Calculated properties

At the r²SCAN+rVV10 level, the reaction Ta(NMe2)5 → Ta(NMe2)4* + NMe2* (Ta(NMe2)5 = pentakis(dimethylamido)tantalum) at a full inhibitor layer of acetylacetone (enol) (bound by Hacac → C5H7O2* + ½ H2; 2.7 per nm²), less one molecule per cell, on bare W(110) (1.48 nm² cell) shows a r‡(Ta–N) for the reacting atoms of 2.91 Å and a r‡(N–W) for the reacting atoms of 2.40 Å.